First-principles data

compound & case & theory & remark & shortest bond from adsorbate C to surface Ru [Å] \\
\hline
Hf(MeCp)2Me(OMe) adsorbed on bare Ru(0001) & intact molecule, surface coverage 0.63 nm^-2 & rev-vdW-DF2 & partly dissociated, with a bond stretched by over 18%; at best metastable, as a reacted form is lower in r2SCAN+rVV10 & 2.19 \\